Simulation summary

formula; space group; theory; D_calc [g cm⁻³]; energy above the lowest-energy combination of other phases [meV atom⁻¹]; cohesive energy (E_coh) [eV/atom]; density of states at the Fermi level [per eV per atom]
YNi; P63/mmc; DFT-PBE; 5.83; 87; 4.83; 0.55